DFT results

At the r²SCAN level, an O atom (of a hydroxyl; neighbours Ga at 1.92 Å (which has 5 O), In at 2.10 Å (5 O); H at 0.971 Å; 0.97 Å from the defect) at interstitial H (charge +1; as a hydroxyl; nearest metals Ga at 2.4 Å, In at 2.6 Å, Ga at 3.1 Å, Ga at 3.2 Å and In at 3.2 Å) in In-Ga-O in the amorphous phase (In:Ga at. ratio 1:2) (remark: not checked against measurements; a learned potential made the glass; includes a lasting rearrangement of the glass; without the cell's charged background, about 0.2 eV higher per unit of positive charge; with the core hole its sign may differ) shows an initial-state oxygen 1s core-electron binding energy minus its mean value in the film without defects of 0.76 eV and an initial-state O 1s core-level binding energy shift relative to the same atom in the defect-free structure of 1.72 eV.
According to r²SCAN, an O atom (bonded to 2 Ga and 1 Zn; 3.54 Å from the defect) at interstitial H (charge -1; as H on metal; nearest metals Zn at 1.7 Å, Zn at 1.7 Å, Zn at 2.6 Å, Ga at 2.7 Å and Zn at 2.7 Å) in amorphous Ga-Zn oxide (Ga:Zn = 1:2) (remark: not checked against measurements; a learned potential made the glass; usually not the lowest form at this charge; without the cell's charged background, about 0.2 eV higher per unit of positive charge; with the core hole its sign may differ) has an initial-state oxygen 1s core-electron binding energy minus its mean value in the film without defects of 0.07 eV and an initial-state O 1s core-level binding energy shift relative to the same atom in the defect-free structure of -0.04 eV.
According to r²SCAN, an O atom (neighbours Ga at 1.92 Å (which has 5 O), Ga at 1.94 Å (5 O), In at 2.11 Å (5 O), Ga at 2.18 Å (5 O); 2.43 Å from the defect) at an O vacancy holding two H (charge 0; as two H on metals; the missing O was bonded to 1 In and 2 Ga; nearest metals Ga at 2.0 Å, In at 2.0 Å, Ga at 2.4 Å, Ga at 3.0 Å and Ga at 3.2 Å) in amorphous In-Ga oxide (In:Ga = 1:5) (remark: not checked against measurements; a learned potential made the glass; with the core hole its sign may differ) has an initial-state oxygen 1s core-electron binding energy minus its mean value in the film without defects of -0.28 eV and an initial-state O 1s core-level binding energy shift relative to the same atom in the defect-free structure of -0.59 eV.
At the r²SCAN level, an O atom (neighbours Ga at 1.87 Å (which has 4 O), Zn at 2.06 Å (5 O), In at 2.15 Å (4 O), Zn at 2.34 Å (3 O); 2.36 Å from the defect) at an O vacancy with one H 2.9 Å away (charge -1; as H on metal; the missing O was bonded to 2 In and 2 Ga; the metals nearest to the vacant site are Zn at 0.9 Å, In at 2.2 Å, In at 2.4 Å, Ga at 2.6 Å and Zn at 3.4 Å) in a-InGaZnO (In:Ga:Zn = 2:3:1) (remark: not checked against measurements; a learned potential made the glass; metals trap two of the electrons, and in HSE06 such forms are almost never as stable as charge +1; without the cell's charged background, about 0.2 eV higher per unit of positive charge; with the core hole its sign may differ) shows an initial-state oxygen 1s core-electron binding energy minus its mean value in the film without defects of 0.50 eV and an initial-state O 1s core-level binding energy shift relative to the same atom in the defect-free structure of 0.84 eV.
According to r²SCAN, an O atom (bonded to 3 In; 3.13 Å from the defect) at an O vacancy (charge +2; the missing O was bonded to 2 In and 1 Ga; nearest metals In at 2.3 Å, Ga at 2.6 Å, In at 2.8 Å, Zn at 3.0 Å and In at 3.8 Å) in a-InGaZnO (In:Ga:Zn = 4:1:1) (remark: not checked against measurements; a learned potential made the glass; without the cell's charged background, about 0.2 eV higher per unit of positive charge; with the core hole its sign may differ) has an initial-state oxygen 1s core-electron binding energy minus its mean value in the film without defects of -0.30 eV and an initial-state O 1s core-level binding energy shift relative to the same atom in the defect-free structure of 0.21 eV.
At the r²SCAN level, an O atom (bonded to 3 In and 1 Zn; 2.94 Å from the defect) at an O vacancy holding one H (charge -1; as H on metal; the missing O was bonded to 1 In and 3 Zn; nearest metals Zn at 1.7 Å, Zn at 1.9 Å, In at 2.0 Å, Zn at 2.1 Å and Zn at 3.3 Å) in a-InGaZnO (In:Ga:Zn = 3:1:2) (remark: not checked against measurements; a learned potential made the glass; it may ionize in a larger cell; metals trap two of the electrons, and in HSE06 such forms are almost never as stable as charge +1; without the cell's charged background, about 0.2 eV higher per unit of positive charge; with the core hole its sign may differ) shows an initial-state oxygen 1s core-electron binding energy minus its mean value in the film without defects of 0.10 eV and an initial-state O 1s core-level binding energy shift relative to the same atom in the defect-free structure of -0.02 eV.
According to r²SCAN, an O atom (bonded to 3 In and 1 Zn; 3.57 Å from the defect) at interstitial H (charge -1; as a hydroxyl; nearest metals Zn at 2.5 Å, In at 2.6 Å, In at 2.6 Å, Zn at 2.7 Å and In at 2.9 Å) in In-Zn-O in the amorphous phase (In:Zn at. ratio 2:1) (remark: not checked against measurements; a learned potential made the glass; it may ionize in a larger cell; metals trap two of the electrons, and in HSE06 such forms are almost never as stable as charge +1; includes a lasting rearrangement of the glass; without the cell's charged background, about 0.2 eV higher per unit of positive charge; with the core hole its sign may differ) has an initial-state oxygen 1s core-electron binding energy minus its mean value in the film without defects of -0.12 eV and an initial-state O 1s core-level binding energy shift relative to the same atom in the defect-free structure of -0.11 eV.
According to r²SCAN, an O atom (bonded to 2 In and 2 Zn; 3.08 Å from the defect) at an O vacancy with one H 2.9 Å away (charge -1; as H on metal; the missing O was bonded to 4 Zn; the metals nearest to the vacant site are Zn at 1.5 Å, Zn at 1.6 Å, Zn at 1.8 Å, Zn at 2.3 Å and Zn at 3.2 Å) in amorphous In-Zn oxide (In:Zn = 1:2) (remark: not checked against measurements; a learned potential made the glass; it may ionize in a larger cell; metals trap two of the electrons, and in HSE06 such forms are almost never as stable as charge +1; without the cell's charged background, about 0.2 eV higher per unit of positive charge; with the core hole its sign may differ) has an initial-state oxygen 1s core-electron binding energy minus its mean value in the film without defects of -0.42 eV and an initial-state O 1s core-level binding energy shift relative to the same atom in the defect-free structure of -0.07 eV.
According to r²SCAN, an O atom (bonded to 1 In and 2 Ga; 3.52 Å from the defect) at interstitial H (charge -1; as a hydroxyl; nearest metals In at 2.6 Å, Ga at 2.6 Å, In at 2.6 Å, In at 2.6 Å and Ga at 2.9 Å) in a-InGaZnO (In:Ga:Zn = 3:2:1) (remark: not checked against measurements; a learned potential made the glass; it may ionize in a larger cell; metals trap two of the electrons, and in HSE06 such forms are almost never as stable as charge +1; without the cell's charged background, about 0.2 eV higher per unit of positive charge; with the core hole its sign may differ) has an initial-state oxygen 1s core-electron binding energy minus its mean value in the film without defects of -0.02 eV and an initial-state O 1s core-level binding energy shift relative to the same atom in the defect-free structure of -0.08 eV.
According to r²SCAN, an O vacancy holding two H (charge +2) in In-Ga-O in the amorphous phase (In:Ga at. ratio 2:1) (remark: not checked against measurements; a learned potential made the glass; without the cell's charged background, about 0.2 eV higher per unit of positive charge; with the core hole its sign may differ; some sites include a lasting rearrangement of the glass) has a ΔBE(O 1s) (initial state, with defect minus without for the same atoms, mean over non-OH O at r ≤ 4 Å from the defect, 8-site average) of 0.15 eV, an O 1s core-level shift ΔE_B in the initial-state approximation, averaged over O within 4 Å of the defect excluding hydroxyl groups and referenced to those atoms without the defect (lowest value among 8 sites) of 0.09 eV and a maximum over 8 defect sites of the mean initial-state O 1s core-level binding-energy shift of non-hydroxyl O atoms within 4 Å of the defect, relative to the same atoms without the defect of 0.19 eV.
According to r²SCAN, an O atom (bonded to 3 Ga; 2.57 Å from the defect) at interstitial H (charge -1; as a hydroxyl; nearest metals Ga at 2.5 Å, Ga at 2.6 Å, Ga at 2.9 Å, Ga at 3.2 Å and Ga at 3.2 Å) in non-crystalline Ga2O3 (remark: not checked against measurements; a learned potential made the glass; it may ionize in a larger cell; metals trap two of the electrons; without the cell's charged background, about 0.2 eV higher per unit of positive charge; with the core hole its sign may differ) has an initial-state oxygen 1s core-electron binding energy minus its mean value in the film without defects of -0.54 eV and an initial-state O 1s core-level binding energy shift relative to the same atom in the defect-free structure of -0.59 eV.
At the r²SCAN level, an O atom (bonded to 1 In and 3 Zn; 3.17 Å from the defect) at interstitial H (charge -1; as H on metal; nearest metals Zn at 1.7 Å, Zn at 1.8 Å, Zn at 2.9 Å, Zn at 2.9 Å and In at 3.1 Å) in amorphous In-Ga-Zn oxide (In:Ga:Zn = 5:1:6) (remark: not checked against measurements; a learned potential made the glass; usually not the lowest form at this charge; without the cell's charged background, about 0.2 eV higher per unit of positive charge; with the core hole its sign may differ) shows an initial-state oxygen 1s core-electron binding energy minus its mean value in the film without defects of 0.13 eV and an initial-state O 1s core-level binding energy shift relative to the same atom in the defect-free structure of 0.01 eV.
According to r²SCAN, an O atom (bonded to 3 Ga; 3.33 Å from the defect) at interstitial H (charge +1; as a hydroxyl; nearest metals Ga at 2.3 Å, Ga at 2.5 Å, Ga at 2.5 Å, Ga at 2.7 Å and Zn at 2.8 Å) in Ga-Zn-O in the amorphous phase (Ga:Zn at. ratio 2:1) (remark: not checked against measurements; a learned potential made the glass; includes a lasting rearrangement of the glass; without the cell's charged background, about 0.2 eV higher per unit of positive charge; with the core hole its sign may differ) has an initial-state oxygen 1s core-electron binding energy minus its mean value in the film without defects of 0.90 eV and an initial-state O 1s core-level binding energy shift relative to the same atom in the defect-free structure of 0.00 eV.
According to r²SCAN, an O atom (bonded to 3 Ga; 2.78 Å from the defect) at an O vacancy holding two H (charge +2; as one H on metal and a hydroxyl; the missing O was bonded to 2 Ga and 1 Zn; nearest metals Ga at 1.5 Å, Zn at 2.4 Å, Ga at 2.5 Å, Zn at 3.1 Å and Zn at 3.3 Å) in amorphous Ga-Zn oxide (Ga:Zn = 1:1) (remark: not checked against measurements; a learned potential made the glass; without the cell's charged background, about 0.2 eV higher per unit of positive charge; with the core hole its sign may differ) has an initial-state oxygen 1s core-electron binding energy minus its mean value in the film without defects of 0.25 eV and an initial-state O 1s core-level binding energy shift relative to the same atom in the defect-free structure of 0.09 eV.
At the r²SCAN level, an O atom (bonded to 2 In and 2 Zn; 2.98 Å from the defect) at an O vacancy holding two H (charge 0; as two H on metals; the missing O was bonded to 4 Zn; nearest metals Zn at 1.9 Å, Zn at 1.9 Å, Zn at 2.3 Å, Zn at 2.4 Å and Zn at 3.1 Å) in In-Zn-O in the amorphous phase (In:Zn at. ratio 1:5) (remark: not checked against measurements; a learned potential made the glass; with the core hole its sign may differ) shows an initial-state oxygen 1s core-electron binding energy minus its mean value in the film without defects of 0.36 eV and an initial-state O 1s core-level binding energy shift relative to the same atom in the defect-free structure of 0.45 eV.
According to r²SCAN, an O atom (bonded to 2 In, 1 Ga and 1 Zn; 3.09 Å from the defect) at interstitial H (charge -1; as a hydroxyl; nearest metals Zn at 2.6 Å, In at 2.9 Å, In at 2.9 Å, Ga at 3.0 Å and In at 3.1 Å) in amorphous In-Ga-Zn oxide (In:Ga:Zn = 3:1:1) (remark: not checked against measurements; a learned potential made the glass; it may ionize in a larger cell; metals trap two of the electrons, and in HSE06 such forms are almost never as stable as charge +1; without the cell's charged background, about 0.2 eV higher per unit of positive charge; with the core hole its sign may differ) has an initial-state oxygen 1s core-electron binding energy minus its mean value in the film without defects of -0.08 eV and an initial-state O 1s core-level binding energy shift relative to the same atom in the defect-free structure of -0.41 eV.
At the r²SCAN level, an O atom (bonded to 3 Ga; 2.87 Å from the defect) at an O vacancy (charge 0; the missing O was bonded to 3 Ga; nearest metals Ga at 1.4 Å, Ga at 1.7 Å, Ga at 2.0 Å, Ga at 3.3 Å and Ga at 3.7 Å) in a-InGaZnO (In:Ga:Zn = 1:4:1) (remark: not checked against measurements; a learned potential made the glass; includes a lasting rearrangement of the glass; with the core hole its sign may differ) shows an initial-state oxygen 1s core-electron binding energy minus its mean value in the film without defects of 0.35 eV and an initial-state O 1s core-level binding energy shift relative to the same atom in the defect-free structure of 0.25 eV.
According to r²SCAN, an O atom (bonded to 1 In and 2 Ga; 3.61 Å from the defect) at interstitial H (charge -1; as a hydroxyl; nearest metals Ga at 2.3 Å, Ga at 2.6 Å, In at 2.6 Å, Ga at 2.6 Å and In at 2.7 Å) in In-Ga-O in the amorphous phase (In:Ga at. ratio 1:1) (remark: not checked against measurements; a learned potential made the glass; metals trap two of the electrons, and in HSE06 such forms are almost never as stable as charge +1; includes a lasting rearrangement of the glass; without the cell's charged background, about 0.2 eV higher per unit of positive charge; with the core hole its sign may differ) has an initial-state oxygen 1s core-electron binding energy minus its mean value in the film without defects of 0.10 eV and an initial-state O 1s core-level binding energy shift relative to the same atom in the defect-free structure of 0.59 eV.
At the r²SCAN level, an O atom (bonded to 2 In and 1 Ga; to 3 In and 1 Ga without the defect; 2.85 Å from the defect) at an O vacancy holding one H (charge +1; as H on metal; the missing O was bonded to 3 In and 1 Ga; nearest metals Ga at 1.8 Å, In at 2.2 Å, In at 2.3 Å, In at 2.8 Å and Ga at 3.4 Å) in In-Ga-O in the amorphous phase (In:Ga at. ratio 3:1) (remark: not checked against measurements; a learned potential made the glass; without the cell's charged background, about 0.2 eV higher per unit of positive charge; with the core hole its sign may differ) shows an initial-state oxygen 1s core-electron binding energy minus its mean value in the film without defects of -0.13 eV and an initial-state O 1s core-level binding energy shift relative to the same atom in the defect-free structure of 0.12 eV.
According to r²SCAN, an O atom (bonded to 3 Ga; 3.12 Å from the defect) at interstitial H (charge -1; as a hydroxyl; nearest metals Ga at 2.3 Å, Ga at 2.4 Å, Ga at 2.6 Å, Ga at 2.7 Å and Zn at 3.1 Å) in Ga-Zn-O in the amorphous phase (Ga:Zn at. ratio 5:1) (remark: not checked against measurements; a learned potential made the glass; metals trap two of the electrons; without the cell's charged background, about 0.2 eV higher per unit of positive charge; with the core hole its sign may differ) has an initial-state oxygen 1s core-electron binding energy minus its mean value in the film without defects of 0.85 eV and an initial-state O 1s core-level binding energy shift relative to the same atom in the defect-free structure of -0.23 eV.
According to r²SCAN, an O atom (bonded to 2 In and 1 Ga; 3.10 Å from the defect) at an O vacancy holding one H (charge -1; as H on metal; the missing O was bonded to 2 In and 2 Zn; nearest metals In at 1.7 Å, Zn at 1.9 Å, In at 2.1 Å, Zn at 2.4 Å and Ga at 3.4 Å) in amorphous InGaZnO4 (cooled at 3 K/ps) (remark: not checked against measurements; a learned potential made the glass; it may ionize in a larger cell; metals trap two of the electrons, and in HSE06 such forms are almost never as stable as charge +1; without the cell's charged background, about 0.2 eV higher per unit of positive charge; with the core hole its sign may differ) has an initial-state oxygen 1s core-electron binding energy minus its mean value in the film without defects of -0.12 eV and an initial-state O 1s core-level binding energy shift relative to the same atom in the defect-free structure of -0.18 eV.
According to r²SCAN, an O atom (bonded to 4 In; 3.93 Å from the defect) at interstitial H (charge +1; as a hydroxyl; nearest metals In at 2.5 Å, In at 2.6 Å, In at 2.7 Å, In at 2.8 Å and In at 2.9 Å) in non-crystalline In2O3 (remark: not checked against measurements; a learned potential made the glass; without the cell's charged background, about 0.2 eV higher per unit of positive charge; with the core hole its sign may differ) has an initial-state oxygen 1s core-electron binding energy minus its mean value in the film without defects of 0.29 eV and an initial-state O 1s core-level binding energy shift relative to the same atom in the defect-free structure of 0.13 eV.
According to r²SCAN, an O atom (bonded to 3 In and 1 Zn; 3.12 Å from the defect) at interstitial H (charge -1; as a hydroxyl; nearest metals Zn at 2.3 Å, In at 2.6 Å, Ga at 2.8 Å, In at 2.9 Å and Zn at 3.0 Å) in amorphous In-Ga-Zn oxide (In:Ga:Zn = 5:1:3) (remark: not checked against measurements; a learned potential made the glass; it may ionize in a larger cell; metals trap two of the electrons, and in HSE06 such forms are almost never as stable as charge +1; without the cell's charged background, about 0.2 eV higher per unit of positive charge; with the core hole its sign may differ) has an initial-state oxygen 1s core-electron binding energy minus its mean value in the film without defects of 0.25 eV and an initial-state O 1s core-level binding energy shift relative to the same atom in the defect-free structure of -0.05 eV.
According to r²SCAN, an O atom (bonded to 4 Zn; 3.03 Å from the defect) at an O vacancy (charge 0; the missing O was bonded to 2 In and 2 Zn; nearest metals Zn at 1.4 Å, In at 1.8 Å, Zn at 1.9 Å, In at 2.5 Å and In at 3.5 Å) in a-InGaZnO (In:Ga:Zn = 2:1:3) (remark: not checked against measurements; a learned potential made the glass; with the core hole its sign may differ) has an initial-state oxygen 1s core-electron binding energy minus its mean value in the film without defects of 0.10 eV and an initial-state O 1s core-level binding energy shift relative to the same atom in the defect-free structure of 0.06 eV.
At the r²SCAN level, an O atom (bonded to 1 In and 2 Zn; 3.20 Å from the defect) at interstitial H (charge -1; as H on metal; nearest metals Zn at 1.6 Å, Zn at 1.7 Å, In at 3.3 Å, Zn at 3.5 Å and In at 3.6 Å) in In-Zn-O in the amorphous phase (In:Zn at. ratio 1:1) (remark: not checked against measurements; a learned potential made the glass; usually not the lowest form at this charge; without the cell's charged background, about 0.2 eV higher per unit of positive charge; with the core hole its sign may differ) shows an initial-state oxygen 1s core-electron binding energy minus its mean value in the film without defects of -0.07 eV and an initial-state O 1s core-level binding energy shift relative to the same atom in the defect-free structure of -0.03 eV.
According to r²SCAN, an O atom (bonded to 4 In; 3.53 Å from the defect) at an O vacancy (charge +2; the missing O was bonded to 3 In; nearest metals In at 2.5 Å, In at 2.6 Å, In at 2.6 Å, In at 3.4 Å and In at 3.4 Å) in In-Zn-O in the amorphous phase (In:Zn at. ratio 5:1) (remark: not checked against measurements; a learned potential made the glass; without the cell's charged background, about 0.2 eV higher per unit of positive charge; with the core hole its sign may differ) has an initial-state oxygen 1s core-electron binding energy minus its mean value in the film without defects of 0.47 eV and an initial-state O 1s core-level binding energy shift relative to the same atom in the defect-free structure of 0.21 eV.
According to r²SCAN, an O atom (bonded to 1 In, 1 Ga and 2 Zn; 2.63 Å from the defect) at interstitial H (charge -1; as H on metal; nearest metals Ga at 1.8 Å, In at 2.1 Å, Ga at 2.5 Å, Zn at 2.6 Å and Ga at 2.6 Å) in a-InGaZnO (In:Ga:Zn = 1:3:2) (remark: not checked against measurements; a learned potential made the glass; usually not the lowest form at this charge; without the cell's charged background, about 0.2 eV higher per unit of positive charge; with the core hole its sign may differ) has an initial-state oxygen 1s core-electron binding energy minus its mean value in the film without defects of -0.37 eV and an initial-state O 1s core-level binding energy shift relative to the same atom in the defect-free structure of -0.33 eV.
According to r²SCAN, an O atom (of a hydroxyl; neighbours Zn at 1.98 Å (which has 4 O), In at 2.31 Å (5 O), In at 2.49 Å (5 O); H at 0.978 Å; 0.98 Å from the defect) at interstitial H (charge -1; as a hydroxyl; nearest metals Zn at 2.4 Å, In at 2.5 Å, Zn at 2.7 Å, In at 2.9 Å and In at 3.0 Å) in a-InGaZnO (In:Ga:Zn = 2:1:2) (remark: not checked against measurements; a learned potential made the glass; it may ionize in a larger cell; metals trap two of the electrons, and in HSE06 such forms are almost never as stable as charge +1; without the cell's charged background, about 0.2 eV higher per unit of positive charge; with the core hole its sign may differ) has an initial-state oxygen 1s core-electron binding energy minus its mean value in the film without defects of 0.56 eV and an initial-state O 1s core-level binding energy shift relative to the same atom in the defect-free structure of 0.28 eV.
At the r²SCAN level, an O atom (bonded to 2 Ga and 1 Zn; 3.18 Å from the defect) at interstitial H (charge -1; as a hydroxyl; nearest metals Ga at 2.4 Å, Zn at 2.6 Å, Zn at 2.7 Å, Zn at 2.8 Å and Zn at 2.8 Å) in Ga-Zn-O in the amorphous phase (Ga:Zn at. ratio 1:5) (remark: not checked against measurements; a learned potential made the glass; metals trap two of the electrons, and in HSE06 such forms are almost never as stable as charge +1; includes a lasting rearrangement of the glass; without the cell's charged background, about 0.2 eV higher per unit of positive charge; with the core hole its sign may differ) shows an initial-state oxygen 1s core-electron binding energy minus its mean value in the film without defects of 0.16 eV and an initial-state O 1s core-level binding energy shift relative to the same atom in the defect-free structure of 0.03 eV.
According to r²SCAN, an O atom (bonded to 3 Zn; to 1 In and 3 Zn without the defect; 3.46 Å from the defect) at an O vacancy (charge +2; the missing O was bonded to 1 Ga and 3 Zn; nearest metals Zn at 2.2 Å, Zn at 2.3 Å, Zn at 2.3 Å, Ga at 2.7 Å and Zn at 3.2 Å) in a-InGaZnO (In:Ga:Zn = 1:1:2) (remark: not checked against measurements; a learned potential made the glass; without the cell's charged background, about 0.2 eV higher per unit of positive charge; with the core hole its sign may differ) has an initial-state oxygen 1s core-electron binding energy minus its mean value in the film without defects of -0.28 eV and an initial-state O 1s core-level binding energy shift relative to the same atom in the defect-free structure of 0.00 eV.
According to r²SCAN, an O atom (bonded to 2 Ga and 1 Zn; 3.47 Å from the defect) at interstitial H (charge -1; as H on metal; nearest metals Ga at 1.6 Å, Ga at 2.0 Å, Ga at 2.9 Å, In at 3.0 Å and Zn at 3.3 Å) in a-InGaZnO (In:Ga:Zn = 1:3:6) (remark: not checked against measurements; a learned potential made the glass; usually not the lowest form at this charge; without the cell's charged background, about 0.2 eV higher per unit of positive charge; with the core hole its sign may differ) has an initial-state oxygen 1s core-electron binding energy minus its mean value in the film without defects of 0.37 eV and an initial-state O 1s core-level binding energy shift relative to the same atom in the defect-free structure of -0.08 eV.